Calculated properties

Ni8Zn3Ga3Sn10 in R3m / r2SCAN / net magnetic moment 0.00 μB/atom
Ni3Si2 in R-3m / r2SCAN / net magnetic moment 0.00 μB/atom
HgZnGe2P4 in I-4 / r2SCAN+rVV10 / net magnetic moment 0.00 μB/atom
LiY2CuSe4 in P2/m / r2SCAN / net magnetic moment 0.00 μB/atom
Sr7Si21N32 in Cm / r2SCAN / net magnetic moment 0.00 μB/atom
LiY7Cu16O32 in P2 / HSE06 (remark: the magnetic order is undecided) / net magnetic moment 0.00 μB/atom
KBa5SiAsO2 in Pmc2_1 / r2SCAN+rVV10 / net magnetic moment 0.00 μB/atom
Zn3Ta2O8 in C2/c / r2SCAN / net magnetic moment 0.00 μB/atom
Ag2Cd2InV3O12 in Cc / r2SCAN / net magnetic moment 0.00 μB/atom
MgIrZn in Imma / r2SCAN (remark: the magnetic order is undecided) / net magnetic moment 0.00 μB/atom
Na4Mg3CdH12 in P-1 / r2SCAN / net magnetic moment 0.00 μB/atom
K3NbTeS3 in Pm / r2SCAN+rVV10 / net magnetic moment 0.00 μB/atom
Rb8Pd3PtGe4O16 in P-4 / r2SCAN / net magnetic moment 0.00 μB/atom
Ba3MgSi2O8 in P-3m1 / PBE0 / net magnetic moment 0.00 μB/atom
Ga(NH2)F2 in Cc / vdW-DF3-opt2 / net magnetic moment 0.00 μB/atom
K4Cu2Te2S in C2/c / r2SCANh / net magnetic moment 0.00 μB/atom